Formula & Symmetry & Method & Remark & Result \\
\hline
Ca2AgAlTe4 & I-42m & PET-OMAD-S (machine-learned potential) & - & single-crystal elastic constant C11 36.21 GPa; single-crystal elastic constant C12 32.15 GPa; single-crystal elastic constant C13 31.63 GPa; single-crystal elastic constant C33 47.76 GPa; single-crystal elastic constant C44 -9.52 GPa \\
Zn₃PdNi₂ & P4/mmm & PBEsol & doubtful: the cell is unstable against strain in DFT & single-crystal elastic constant C11 165.0 GPa; single-crystal elastic constant C12 189.2 GPa; single-crystal elastic constant C13 151.3 GPa; single-crystal elastic constant C33 217.4 GPa; single-crystal elastic constant C44 104.9 GPa \\
AuBa₂N & R3m & PET-MAD-S 1.6 (machine-learned potential) & - & single-crystal elastic constant C11 39.18 GPa; single-crystal elastic constant C12 43.61 GPa; single-crystal elastic constant C13 29.41 GPa; single-crystal elastic constant C33 76.93 GPa; single-crystal elastic constant C44 16.44 GPa \\
Tl₂CdCl₂ & I4/mmm & PET-MAD-S 1.6 (machine-learned potential) & doubtful: the cell is unstable against strain in DFT & single-crystal elastic constant C11 9.55 GPa; single-crystal elastic constant C12 15.23 GPa; single-crystal elastic constant C13 8.26 GPa; single-crystal elastic constant C33 13.52 GPa; single-crystal elastic constant C44 -0.90 GPa \\
AgAlTi₂ & P4/mmm & HSE06 & - & single-crystal elastic constant C11 145.1 GPa; single-crystal elastic constant C12 111.7 GPa; single-crystal elastic constant C13 92.88 GPa; single-crystal elastic constant C33 202.8 GPa; single-crystal elastic constant C44 82.55 GPa \\
MgAgNiAl & F-43m & EAM (force field) & - & single-crystal elastic constant C11 76.06 GPa; single-crystal elastic constant C12 91.55 GPa; single-crystal elastic constant C44 30.68 GPa \\
ordered Mg₀.₇₅Hg₀.₂₅O & P3m1 & PBEsol & - & single-crystal elastic constant C11 152.0 GPa; single-crystal elastic constant C12 88.02 GPa; single-crystal elastic constant C13 79.59 GPa; single-crystal elastic constant C33 210.6 GPa \\
SnMn₃As & P4̄m2 & PBEsol & doubtful: the cell is unstable against strain in DFT & single-crystal elastic constant C11 103.7 GPa; single-crystal elastic constant C12 70.22 GPa; single-crystal elastic constant C13 47.77 GPa; single-crystal elastic constant C33 96.23 GPa; single-crystal elastic constant C44 -54.52 GPa \\
ordered Sn₀.₅Si₀.₅P & I4̄2d & HSE06 & doubtful: the cell is unstable against strain in DFT & single-crystal elastic constant C11 121.9 GPa; single-crystal elastic constant C12 69.94 GPa; single-crystal elastic constant C13 39.97 GPa; single-crystal elastic constant C33 49.71 GPa; single-crystal elastic constant C44 26.94 GPa \\
CaNaSCl & R3m & rVV10 & doubtful: the cell is unstable against strain in DFT & single-crystal elastic constant C11 65.48 GPa; single-crystal elastic constant C12 19.14 GPa; single-crystal elastic constant C13 12.12 GPa; single-crystal elastic constant C33 61.25 GPa; single-crystal elastic constant C44 -6.84 GPa \\
MgYZn2Hg & I-4m2 & HSE06 & doubtful: the cell is unstable against strain in DFT & single-crystal elastic constant C11 55.16 GPa; single-crystal elastic constant C12 83.87 GPa; single-crystal elastic constant C13 51.06 GPa; single-crystal elastic constant C33 100.9 GPa; single-crystal elastic constant C44 39.21 GPa \\
AlScCu2O2Te2 & P4mm & MACE-MPA-0 (machine-learned potential) & doubtful: the cell is unstable against strain in DFT & single-crystal elastic constant C11 132.1 GPa; single-crystal elastic constant C12 43.04 GPa; single-crystal elastic constant C13 13.17 GPa; single-crystal elastic constant C33 52.47 GPa; single-crystal elastic constant C44 -36.29 GPa \\
GaNiRhZr & F4̄3m & MACE-MPA-0 (machine-learned potential) & - & single-crystal elastic constant C11 163.2 GPa; single-crystal elastic constant C12 164.4 GPa; single-crystal elastic constant C44 33.66 GPa \\
Nb₂V & I4/mmm & PET-OMat-S (machine-learned potential) & - & single-crystal elastic constant C11 214.5 GPa; single-crystal elastic constant C12 144.7 GPa; single-crystal elastic constant C13 146.4 GPa; single-crystal elastic constant C33 214.1 GPa; single-crystal elastic constant C44 -22.85 GPa \\
AgLaMg₂F₈ & I4/mmm & PBEsol & doubtful: the cell is unstable against strain in DFT & single-crystal elastic constant C11 160.2 GPa; single-crystal elastic constant C12 30.55 GPa; single-crystal elastic constant C13 61.83 GPa; single-crystal elastic constant C33 224.1 GPa; single-crystal elastic constant C44 -90.10 GPa \\
PbCaN₂ & I4̄2d & PBEsol & doubtful: the cell is unstable against strain in DFT & single-crystal elastic constant C11 187.2 GPa; single-crystal elastic constant C12 66.79 GPa; single-crystal elastic constant C13 73.15 GPa; single-crystal elastic constant C33 51.67 GPa; single-crystal elastic constant C44 45.95 GPa \\